First-principles data

With LDA, we obtain for the Sb_Ti defect in a sheet of TiTe₂ (titanium ditelluride) (8.33% Sb doping) a DOS near EF (about ±0.4 eV) of 0.486 states/eV per atom.
With r2SCAN, we obtain for the Ge_Si defect (site 2 of 2) in Ti₃TaSi₄ (#47) (site fraction 1/16) a DOS near EF (about ±0.4 eV) of 0.536 states/eV per atom.